Simulation summary

formula & space group & method & lowest optical phonon at the zone centre (negative if imaginary) [cm⁻¹] \\
\hline
TlHCl & I4/mmm & LDA & -66.31 \\